According to GGA-PBE, the (11-20) surface of ZnCdSe2 [R3m, #160] (thickness t = 8.3 Å) has an electron affinity of 4.07 eV.
According to GGA-PBEsol, a free-standing 2D crystal of Al2TeSe (remark: doubtful) has an electron affinity of 3.73 eV.
At the rev-vdW-DF2 level, a free-standing 2D crystal of 3R-WS2 (3-layer slab) (remark: doubtful) shows an electron affinity of 4.04 eV.
According to DFT-LDA, a free-standing 2D crystal of GeSb2Se2Te2 (remark: doubtful) has an electron affinity of 5.68 eV.
According to GGA-PBEsol, the (100) surface of SbGa2P2As [Imm2] (3.9 Å film) has an electron affinity of 4.88 eV.
At the SCAN level, the (100) surface of BeLiAs [P4/nmm, #129] (thickness t = 7.5 Å) shows an electron affinity of 2.66 eV.
At the r²SCAN level, the (110) surface of double perovskite NbYBa2O6 (thickness t = 12.0 Å) shows an electron affinity of 2.46 eV.
According to GGA-PBEsol, the (001) surface of TiZrO4 [P2/c, #13] (thickness t = 12.7 Å) has an electron affinity of 3.90 eV.
According to PBE+D3, the (001) surface of pyrite-type SnO2 [Pa-3] (5.1 Å film) has an electron affinity of 6.60 eV. In experiments on SnO2 (P42/mnm), the electron affinity is 4.8 eV.
According to rev-vdW-DF2, a free-standing 2D crystal of Bi2S3 [R-3m, #166] (2-layer slab) has an electron affinity of 5.52 eV.
According to GGA-PBE, the (001) surface of LaAsO3 [P21/m] (18.2 Å film) has an electron affinity of 2.36 eV.
According to GGA-PBE, the (100) surface of ZrO2 [P4_2/nmc, #137] (thickness t = 5.4 Å) has an electron affinity of 1.99 eV. When ZrO2 (phase not stated) is measured, the electron affinity is 2.5 eV.
According to HSE, Bi substituting for S in a sheet of WSSe (1 in 12) (remark: doubtful: the step to a band edge, which was taken from another method's bands, may not hold here) has an electron affinity of 5.19 eV.
At the DFT-LDA level, a sheet of SnGeSb4Te8 [C2/m] (1 layer) shows an electron affinity of 4.42 eV.
According to DFT-LDA, a sheet of ZrSSe [P3m1] (1 layer) (remark: doubtful) has an electron affinity of 5.48 eV.
According to HSE, the (11-20) surface of Al5PAs4 [R3m, #160] (thickness t = 4.0 Å) has an electron affinity of 3.48 eV.
According to vdW-DF-cx, the (11-20) surface of HgCdAsI [R3m, #160] (thickness t = 4.4 Å) has an electron affinity of 2.85 eV.
At the DFT-LDA level, a sheet of MoSeTe [R3m] (3 layers) (remark: doubtful) shows an electron affinity of 5.60 eV.
At the GGA-PBE level, the (11-20) surface of ZnMgSe2 [R3m, #160] (thickness t = 4.1 Å) shows an electron affinity of 3.39 eV.
At the DFT-LDA level, the (001) surface of alpha-cristobalite SiO2 [P41212] (8.9 Å film) shows an electron affinity of 4.89 eV. When SiO2 (amorphous) is measured, the electron affinity is 0.9 eV (298 K).
At the RPBE level, a slab cut parallel to the (001) plane of KO4Cl (about 7 Å thick, with sulfur in place of the outermost oxygen) shows an electron affinity of 3.81 eV.
According to LAK, the (110) surface of HfSnO4 [I41md] (9.6 Å film) has an electron affinity of 5.16 eV.
According to revPBE, the (10-10) surface of wurtzite HgTe [P63mc] (16.0 Å film) has an electron affinity of 4.46 eV. Experiment gives HgTe (F-43m) an electron affinity of 5.5 eV.
At the GGA-PBEsol level, the (11-20) surface of Cd2SeTe [P3m1, #156] (thickness t = 8.9 Å) shows an electron affinity of 4.07 eV.